First-principles data

According to VASP (r²SCAN), Si with 4×10¹⁴ cm⁻³ Ga at +0.4% strain has a binding energy of 42.0 meV and a rms radius of 2.57 nm.
According to VASP (r²SCAN), silicon doped with 1×10¹³ cm⁻³ of arsenic at a strain of +0.08% has a binding energy of 38.1 meV, a rms radius of 2.83 nm and a freeze-out temperature of 41.3 K.
At the VASP (PBEsol) level, Zn-doped InP (1.1×10¹⁵ cm⁻³) under +0.55% strain shows a binding energy of 33.7 meV, a rms radius of 2.99 nm and a freeze-out temperature of 68.2 K.
According to VASP (PBEsol), +0.6%-strained InP with Be impurities at a density of 1.5×10¹⁴ cm⁻³ has a binding energy of 29.9 meV, a rms radius of 3.32 nm and a freeze-out temperature of 49.2 K.
According to VASP (r²SCAN), Be-doped GaP (1×10¹⁵ cm⁻³) under +0.39% strain has a binding energy of 47.2 meV and a rms radius of 2.41 nm.
At the VASP (r²SCAN) level, Cd-doped GaP (1×10¹⁷ cm⁻³) under +0.5% strain shows a binding energy of 66.1 meV, a rms radius of 1.82 nm and a freeze-out temperature of 210 K.
At the VASP (r²SCAN) level, Mg-doped GaP (2×10¹⁶ cm⁻³) under +0.44% strain shows a binding energy of 46.1 meV, a rms radius of 2.45 nm and a freeze-out temperature of 125 K.
According to VASP (PBEsol), silicon doped with 2×10¹³ cm⁻³ of boron at a strain of +0.315% has a binding energy of 36.0 meV, a rms radius of 2.96 nm and a freeze-out temperature of 45.5 K.
At the effective-mass theory with HSE06 parameters and dopant level level, +0.6%-strained GaAs with Hg impurities at a density of 1.5×10¹⁴ cm⁻³ shows a binding energy of 30.4 meV and a rms radius of 3.17 nm.
At the VASP (PBEsol) level, Ge-doped GaAs (1×10¹⁷ cm⁻³) under +0.45% strain shows a binding energy of 22.3 meV, a rms radius of 4.24 nm and a freeze-out temperature of 126 K.
According to VASP (r²SCAN), +0.52%-strained InP with Cd impurities at a density of 1×10¹⁴ cm⁻³ has a binding energy of 43.0 meV, a rms radius of 2.39 nm and a freeze-out temperature of 61.4 K.
At the VASP (PBEsol) level, silicon doped with 2×10¹³ cm⁻³ of aluminum at a strain of +0.315% shows a binding energy of 41.2 meV and a rms radius of 2.64 nm.
At the VASP (PBEsol) level, silicon doped with phosphorus at a concentration of 3.5×10¹⁴ cm⁻³ shows a binding energy of 36.6 meV, a rms radius of 3.11 nm and a freeze-out temperature of 53.2 K.
According to VASP (PBEsol), GaP with 1×10¹³ cm⁻³ Zn at +0.5% strain has a binding energy of 50.3 meV, a rms radius of 2.28 nm and a freeze-out temperature of 56.6 K.
At the VASP (r²SCAN) level, P-doped SiC (1×10¹⁶ cm⁻³) under +0.6% strain shows a binding energy of 44.1 meV, a rms radius of 2.96 nm and a freeze-out temperature of 112 K.
At the VASP (r²SCAN) level, silicon doped with 1×10¹³ cm⁻³ of bismuth at a strain of +0.45% shows a binding energy of 38.7 meV, a rms radius of 2.89 nm and a freeze-out temperature of 41.9 K.
At the VASP (PBEsol) level, SiC containing 3×10¹³ N atoms/cm³ and strained by +0.15% shows a binding energy of 45.6 meV and a freeze-out temperature of 56.2 K.
According to VASP (r²SCAN), InP containing 3×10¹³ Mg atoms/cm³ and strained by −0.15% has a binding energy of 36.6 meV, a rms radius of 2.92 nm and a freeze-out temperature of 45.9 K.